Calculated properties

HSE06 predicts that ordered PtSn0.5Ge0.5Se (P21) has a formation energy referenced to the Pca21 phases of PtSnSe and PtGeSe of 22.11 meV atom⁻¹.